DFT-PBEsol run on BaMgPtGe2 in I-4m2 finished: near-Fermi-level density of states (DOS, window half-width ≈ 0.2 eV) = 0.406 states/eV per atom, Hill-averaged shear modulus GH = 40.44 GPa, VRH-averaged elastic modulus E = 102.0 GPa, C11 = 123.3 GPa, C12 = 38.54 GPa, C13 = 51.90 GPa
MS-PBEl run on InGa6As3Sb4 in No. 44, neutral gallium monovacancy (site 4 of 6), 28-atom cell finished: theoretical E_LUMO − E_HOMO = 0.000 eV
AM05 run on Mg2ScTiRh2Pt2 in No. 111 (remark: doubtful: it includes the strain energy of another functional's geometry) finished: enthalpy of formation = -0.8 eV per atom
DFT (r2SCAN) run on RuO2 in Pa-3, Si substituting for Ru, 1 in 8 finished: energy of substitution = -2.8 eV
MACE-MPA-0 (machine-learned potential) run on SrMg3Cu8 in P3m1, Cd substituting for Mg (next to 12 Cu and 4 Mg), 1 in 9 finished: energy of substitution = 0.3 eV
hybrid DFT (HSE06) run on In4PAs2Sb in No. 111 finished: theoretical maximum gap around the Fermi energy = 0.280 eV, theoretical E_LUMO − E_HOMO = 0.280 eV
hybrid DFT (HSE06) run on CoSb2O3Br2, sheet finished: electron affinity χ = 3.4 eV
hybrid DFT (HSE06) run on ErPdBi in No. 216 finished: theoretical band gap Eg = 0.0 eV
DFT-PBEsol run on Ag6SnSb in No. 123, substitutional indium on the tin site, 1 in 4 finished: near-Fermi-level density of states (DOS, window half-width ≈ 0.4 eV) = 0.292 states/eV per atom
DFT (r2SCAN) run on MgPd7Sb2As2 in No. 12, substitutional lead on the arsenic site, 1 in 8 finished: lattice parameter along the a axis = 5.510 angstrom, b-axis length = 5.510 angstrom, c-axis length = 15.46 angstrom, average distance from the dopant site to its 5 nearest neighbors = 2.687 angstrom, volume change per atom = 1.066 %
DFT (r2SCAN) run on BaSn2Ge2 in I4/mmm finished: cell volume per atom = 29 A^3/atom
r²SCAN+rVV10 run on MoW2O8 in No. 38 finished: near-Fermi-level density of states (DOS, window half-width ≈ 0.4 eV) = 0.294 states/eV per atom